PW6B95-D3(BJ)//ωB97X-D3(BJ) predicts that the gas-phase protolysis MoH2Cp2 + HBr → MoHCp2Br + H2 (remark: the same calculation in ωB97M-V missed its lab check on activation energies) has an activation enthalpy at 298 K (from separated reactants, singlet path) of 70.7 kJ/mol.
PBE0-D3(BJ)//ωB97X-D3(BJ) gives the gas-phase formation of Ga(CH3)2Br and BBr2CH3 from Ga(CH3)3 and BBr3 via ligand exchange (remark: not checked against measurements) an activation enthalpy at 298 K (from separated reactants, singlet path) of 13.8 kJ/mol.
PBE0-D3(BJ)//ωB97X-D3(BJ) gives the gas-phase reaction ZrCl4 + CH3SH → Zr(CH3S)Cl3 + HCl (remark: the same calculation in ωB97M-V missed its lab check on activation energies; the saddle lies below the separated products) an activation enthalpy at 298 K (from separated reactants, singlet path) of 44.7 kJ/mol.
ωB97M-V//ωB97X-D3(BJ) gives the gas-phase reaction Ga(CH3)2(NH2) + NH3 → Ga(CH3)(NH2)2 + CH4 (remark: this method missed its lab check on activation energies) an activation enthalpy at 298 K (from separated reactants, singlet path) of 92.0 kJ/mol.
PW6B95-D3(BJ)//ωB97X-D3(BJ) predicts that the gas-phase protolysis Sc(Me-amd)Cp2 + N2H4 → Sc(NH2NH)Cp2 + HMe-amd (HMe-amd: N,N'-dimethylacetamidine, Me-amd: N,N'-dimethylacetamidinate) (remark: the same calculation in ωB97M-V missed its lab check on activation energies; the saddle lies below the separated products) has an activation enthalpy at 298 K (from separated reactants, singlet path) of -8.4 kJ/mol.
PBE0-D3(BJ)//ωB97X-D3(BJ) predicts that WO2Cl2(g) + (CH3)2NNH2(g) → WO2(CH3N(CH3)NH)Cl(g) + HCl(g) (remark: the same calculation in ωB97M-V missed its lab check on activation energies) has an activation enthalpy at 298 K (from separated reactants, singlet path) of 1.1 kJ/mol.
PBE0-D3(BJ)//ωB97X-D3(BJ) gives the bimolecular gas-phase abstraction step OH + Si(OCH3)4 → H2O + Si(OCH2)(OCH3)3 (remark: the same calculation in ωB97M-V missed its lab check on activation energies) an activation enthalpy at 298 K (from separated reactants, doublet path) of -30.8 kJ/mol.
PW6B95-D3(BJ)//ωB97X-D3(BJ) predicts that the bimolecular gas-phase abstraction step SiCl3 + WOF4 → SiCl3F + WOF3 (remark: the same calculation in ωB97M-V missed its lab check on activation energies; strong spin-orbit coupling is left out) has an activation enthalpy at 298 K (from separated reactants, doublet path) of 11.4 kJ/mol.
CCSD(T)//ωB97X-D3(BJ) predicts that the gas-phase protolysis GeCl4 + HN(CH3)2 → GeCl3N(CH3)2 + HCl (remark: the same calculation in ωB97M-V missed its lab check on activation energies; the saddle lies below the separated products; its basis overbinds saddles with such heavy atoms, so the barrier is probably too low) has an activation enthalpy at 298 K (from separated reactants, singlet path) of 18.9 kJ/mol.
CCSD(T)//ωB97X-D3(BJ) gives the gas-phase reaction Nb(OH)Cl4 + H2O → Nb(OH)2Cl3 + HCl (remark: the same calculation in ωB97M-V missed its lab check on activation energies; its basis overbinds saddles with such heavy atoms, so the barrier is probably too low) an activation enthalpy at 298 K (from separated reactants, singlet path) of 6.5 kJ/mol.
r²SCAN-D4//ωB97X-D3(BJ) predicts that the gas-phase oxidative addition Rh(C2H4)Cp + SiHCl3 → RhH(SiCl3)(C2H4)Cp (remark: the same calculation in ωB97M-V missed its lab check on activation energies) has an activation enthalpy at 298 K (from separated reactants, singlet path) of -28.3 kJ/mol.
ωB97M-V//ωB97X-D3(BJ) gives RhCl(CO)2 + HF → RhHClF(CO)2 (gas phase, oxidative addition) (remark: this method missed its lab check on activation energies) an activation enthalpy at 298 K (from separated reactants, singlet path) of 57.7 kJ/mol.